Compound & Space group & System & Functional & Remark & Result & observed \\
\hline
trigonal PbCa$_{2}$Br$_{6}$ & P$\bar{3}$1m, #162 & - & GW (G₀W₀@r²SCAN) & - & calculated E$_{g}$^dir 5.426 eV & - \\
monoclinic Ga$_{4}$RhRu$_{5}$Mn$_{2}$ & Cm, #8 & - & SevenNet-l3i5 (machine-learned potential) & not the ground state & average volume per atom 13.7 A^3/atom & - \\
tetragonal CdRb$_{2}$Cl$_{2}$Br$_{2}$ & I4/mmm, #139 & (001) face, thickness t = 8.4 Å & DFT-r2SCAN & - & surface energy per unit area 0.09 J/m² & - \\
hexagonal CoVSi & P6$_{3}$mc, #186 & W atom occupying a vanadium lattice site (W$_\text{V}$), 1-in-12 replacement & GAM & - & DOS within ~0.4 eV of E$_{F}$ 0.636 states/eV per atom & - \\
tetragonal SnSiGe$_{2}$ & P$\bar{4}$m2, #115 & - & rVV10 & - & calculated energy separation between the highest filled and lowest empty states 0.000 eV & - \\
rhombohedral Ba$_{4}$N$_{2}$F & R$\bar{3}$m, #166 & As atom occupying a N lattice site (As$_\text{N}$), 1-in-8 replacement & vdW-DF3-opt2 & doubtful: it includes the strain energy of another functional's geometry & energy of substitution 0.22 eV & - \\
MgY2 & Cmcm & (001) surface, 8.1 Å film & DFT-HSE06 & - & electron work function 3.48 eV & - \\
La6CN2 & P-1 & (110) surface, 12.4 Å film & DFT-PBEsol & doubtful: the cells may differ in a second way, such as a distortion that only some of them made, so their differences needn't come from the stated change & surface energy per unit area 0.86 J/m² & - \\
tetragonal GaIr$_{4}$Y$_{2}$Ge$_{3}$ & P$\bar{4}$m2, #115 & neutral vacancy on the Y sublattice (V$_\text{Y}$), pure-element reservoirs, 30-atom supercell & SevenNet-l3i5 (machine-learned potential) & - & formation energy E$_{f}$ 3.84 eV & - \\
monoclinic Cd$_{2}$PbSe$_{3}$ & C2/c, #15 & (010) face, thickness t = 12.3 Å & DFT-HSE06 & - & average nearest-neighbor distance 2.750 Å; distance between the top and bottom atomic planes of the slab 10.40 Å; closest atom–atom distance 2.681 Å & - \\
orthorhombic titanium monosilicide & Cmmm, #65 & (010) face, thickness t = 6.2 Å & r²SCAN+rVV10 & - & electron work function 3.61 eV & - \\
monoclinic Ga$_{5}$InSe$_{5}$S & Cm, #8 & - & rev-vdW-DF2 & - & conduction-band effective mass 0.10 m₀ & - \\
tetragonal Ag$_{6}$SiSO$_{8}$ & I4$_{1}$/amd, #141 & Ge atom occupying an Ag lattice site (Ge$_\text{Ag}$) (4-fold site), 1-in-12 replacement & DFT-r2SCAN & - & unit cell dimension a 6.936 Å; c 18.41 Å; doped-site bond distance d$_{avg}$, averaged over the 4 nearest neighbours 2.400 Å; change in average atomic volume 2.026 % & - \\
Th2CuAgAs2O2 & P-4m2 & - & DFT-PBEsol & - & average volume per atom 16.9 A^3/atom & - \\
monoclinic Pd$_{3}$Ca$_{2}$Sb$_{2}$ & C2/m, #12 & (100) face, thickness t = 14.9 Å & HISS & - & electron work function 3.65 eV & - \\
rhombohedral MnSrF$_{6}$ & R$\bar{3}$m, #166 & O atom occupying a F lattice site (O$_\text{F}$), 1-in-24 replacement & DFT-r2SCAN & doubtful & energy of substitution 3.14 eV & - \\
rhombohedral Ge$_{9}$C & R3m, #160 & Ga atom occupying a Ge lattice site (Ga$_\text{Ge}$) (site 8 of 9), 1-in-36 replacement & DFT-r2SCAN & - & DOS within ~0.4 eV of E$_{F}$ 0.098 states/eV per atom & - \\
rhombohedral aluminum & R$\bar{3}$m, #166 & (10$\bar{1}$1) face, thickness t = 12.2 Å & DFT-HSE06 & - & calculated electronic band gap 0.00 eV & bulk Al (Fm-3m): band gap = 0 eV (a metal, no gap) \\
Rb2YScS4 & P-3m1 & (11-20) surface, 3.9 Å film & DFT-PBEsol & - & ionization potential (IP) 5.22 eV & - \\
Cs2IrCl4Br2 & I4/mmm & (100) surface, 7.4 Å film & HSE12 & doubtful: this k-mesh is coarse for a metal & ionization potential (IP) 7.31 eV & - \\
rhombohedral Sn$_{2}$Ni$_{3}$Sc$_{2}$ & R3m, #160 & neutral vacancy on the Ni sublattice (V$_\text{Ni}$) (11-fold site), 28 atoms per supercell & GAM & - & DOS within ~0.4 eV of E$_{F}$ 0.668 states/eV per atom & - \\
La2CrAl3 & P63/mmc & (10-10) surface, 14.8 Å film & N12 & doubtful: it includes the strain energy of another functional's geometry & surface energy per unit area 1.26 J/m² & - \\
K2AuAgO4 & Amm2 & neutral O vacancy (site 1 of 2), 32-atom cell, from the pure elements & r²SCAN+D3(BJ) & doubtful: it relaxed to a cell whose proportions differ from the given one's by over 8% & formation energy E$_{f}$ 1.91 eV & - \\
Sn$_{4}$Cu$_{2}$Ag & - & slab model of the (10$\bar{1}$1) surface, about 7 Å thick, orientation given in the ordered crystal's axes, with bismuth in place of the outermost tin & DFT (LDA) & - & electron work function 4.26 eV & - \\
2H-barium nickelate & - & Cu atom occupying a Ni lattice site (Cu$_\text{Ni}$), 1-in-6 replacement & DFT-r2SCAN & - & energy of substitution 2.41 eV & - \\
tetragonal GaZrSe & P4/nmm, #129 & P atom occupying a Se lattice site (P$_\text{Se}$), 1-in-8 replacement & DFT (LDA) & - & DOS within ~0.4 eV of E$_{F}$ 0.449 states/eV per atom & - \\
triclinic Al$_{2}$B$_{2}$PSbAs$_{2}$ & P1, #1 & - & DFT-r2SCAN & doubtful: the gap is so narrow that the bands may be inverted & conduction-band effective mass 0.19 m₀ & - \\
tetragonal Ga$_{4}$ZnSr$_{2}$Ge$_{3}$ & P$\bar{4}$m2, #115 & neutral Zn interstitial (Zn$_\text{i}$), 40 atoms per supercell & DFT-PBEsol & - & DOS within ~0.4 eV of E$_{F}$ 0.325 states/eV per atom & - \\
monoclinic MnBa$_{2}$O$_{3}$ & C2/c, #15 & Sr atom occupying a Ba lattice site (Sr$_\text{Ba}$) (site 2 of 2), 1-in-8 replacement & DFT-HSE06 & not the ground state & energy of substitution -0.03 eV & - \\
trigonal InZn$_{6}$SrBa & P3m1, #156 & - & DFT (LDA) & - & DOS within ~0.4 eV of E$_{F}$ 0.495 states/eV per atom & - \\
tetragonal Al$_{3}$Co$_{4}$SiGe$_{4}$ & I$\bar{4}$2m, #121 & - & DFT-r2SCAN & - & average volume per atom 14.3 A^3/atom & - \\
tetragonal SnPt$_{8}$ & I4/mmm, #139 & (110) face, thickness t = 11.8 Å & r²SCAN+D3(BJ)+SOC & doubtful: it includes the strain energy of another functional's geometry & surface energy per unit area 2.55 J/m² & - \\